First-principles data

transition-state theory on r2SCAN+rVV10 run on bare Ru(0001) slab, reaction Ru(EtCp)2 → C14H17Ru* + H* (by C-H scission; Ru(EtCp)2 = bis(ethylcyclopentadienyl)ruthenium) at a full inhibitor layer of (3-aminopropyl)triethoxysilane (bound by APTES → SiC9H22NO3* + ½ H2; 1.3 per nm²), in-plane cell area 1.57 nm², pressure of the gas 10 Pa (remark: not checked against measurements; assumes that the H is carried off; the inhibitors move aside, over an unknown barrier; with estimated vibrations) finished: log10 of the site-normalized net reaction rate in s⁻¹ at 150 °C, with competing channels neglected = 3.8, log10 of the site-normalized net reaction rate in s⁻¹ at 250 °C, with competing channels neglected = 2.9, log10 of the site-normalized net reaction rate in s⁻¹ at 350 °C, with competing channels neglected = 2.2
transition-state theory on optB88-vdW//r2SCAN+rVV10 run on TiN (100), bare, reaction ZnEt2 → ZnEt* + Et* (ZnEt2 = diethylzinc) at a full inhibitor layer of aniline (bound by aniline → C6H6N* + ½ H2; 4.5 per nm²), less one molecule per cell,, in-plane cell area 1.78 nm², pressure of the gas 10 Pa (remark: not checked against measurements; its electronic state is in doubt; the product can fall back, so it assumes a further step that takes 1 s; with estimated vibrations) finished: log10 of the site-normalized net reaction rate in s⁻¹ at 150 °C, with competing channels neglected = -5.1, log10 of the site-normalized net reaction rate in s⁻¹ at 250 °C, with competing channels neglected = -6.7, log10 of the site-normalized net reaction rate in s⁻¹ at 350 °C, with competing channels neglected = -7.8
transition-state theory on r2SCAN+rVV10 run on bare W(110), reaction HfCp(NMe2)3 → C11H22HfN3* + H* (by C-H scission; HfCp(NMe2)3 = (cyclopentadienyl)tris(dimethylamido)hafnium) at a full inhibitor layer of aniline (bound by aniline → C6H6N* + ½ H2; 2.7 per nm²), 1.48 nm² cell, gas at 10 Pa (remark: not checked against measurements; a product has no bond to the surface, and might desorb; assumes that the H is carried off; with estimated vibrations) finished: log10 of the site-normalized net reaction rate in s⁻¹ at 150 °C, with competing channels neglected = -8.9, log10 of the site-normalized net reaction rate in s⁻¹ at 250 °C, with competing channels neglected = -8.6, log10 of the site-normalized net reaction rate in s⁻¹ at 350 °C, with competing channels neglected = -8.3
transition-state theory on r2SCAN+rVV10 run on bare Cu(111) slab, reaction C4H9S* + H2 → Et2S + H* at a full inhibitor layer of diethyl sulfide (bound by Et2S → C4H9S* + ½ H2; 2.7 per nm²), in-plane cell area 1.48 nm², pressure of the gas 10 Pa (remark: this method missed its lab check on layers' densities and losses; other bonds change too) finished: log10 of the site-normalized net reaction rate in s⁻¹ at 150 °C, with competing channels neglected = -1.9, log10 of the site-normalized net reaction rate in s⁻¹ at 250 °C, with competing channels neglected = -0.9, log10 of the site-normalized net reaction rate in s⁻¹ at 350 °C, with competing channels neglected = -0.3, log10 of the site-normalized net reaction rate in s⁻¹ at 450 °C, with competing channels neglected = 0.2
transition-state theory on r2SCAN+rVV10 run on a-SiO2 with a surface OH coverage of 4.1 per nm², reaction O-H* + Cu(hfac)2 → O-Cu(hfac)* + Hhfac (Cu(hfac)2 = bis(hexafluoroacetylacetonato)copper) at a full inhibitor layer of (dimethylamino)trimethylsilane (bound by SiMe3(NMe2) + H* → SiC3H9* + C2H7N; 2.8 per nm²), less one molecule per cell,, in-plane cell area 1.45 nm², pressure of the gas 10 Pa (remark: not checked against measurements; an unconfirmed saddle; one patch of a glass that a learned potential made; the slab has a lower form; with estimated vibrations) finished: log10 of the site-normalized net reaction rate in s⁻¹ at 150 °C, with competing channels neglected = -6.4, log10 of the site-normalized net reaction rate in s⁻¹ at 250 °C, with competing channels neglected = -5.1, log10 of the site-normalized net reaction rate in s⁻¹ at 350 °C, with competing channels neglected = -4.5
transition-state theory on ωB97M-V//r2SCAN+rVV10 run on amorphous HfO2 with 6.7 OH per nm², reaction O-H* + HfCpCl3 → O-Hf(C5H5)Cl2* + HCl (HfCpCl3 = trichloro(cyclopentadienyl)hafnium) at a full inhibitor layer of butanethiol (bound by BuSH + OH* → C4H9S* + H2O; 3.3 per nm²), 1.19 nm² cell, gas at 10 Pa (remark: not checked against measurements; from a constrained structure, not a true saddle; one patch of a glass that a learned potential made; with estimated vibrations) finished: log10 of the site-normalized net reaction rate in s⁻¹ at 150 °C, with competing channels neglected = -1.5, log10 of the site-normalized net reaction rate in s⁻¹ at 250 °C, with competing channels neglected = 1.0, log10 of the site-normalized net reaction rate in s⁻¹ at 350 °C, with competing channels neglected = 0.9